Simulation summary

formula  case  theory  remark  ¹⁷O quadrupolar coupling constant C_Q [MHz]  quadrupole asymmetry parameter η
amorphous InGaZnO4  O atom (bonded to 3 In and 1 Zn; 3.33 Å from the defect) at interstitial H (charge -1; as a hydroxyl; nearest metals Zn at 2.5 Å, Ga at 2.7 Å, Zn at 2.7 Å, In at 2.8 Å and Zn at 2.8 Å)  r2SCAN  such values missed their lab check; a learned potential made the glass; metals trap two of the electrons, and in HSE06 such forms are almost never as stable as charge +1; includes a lasting rearrangement of the glass  2.57  0.68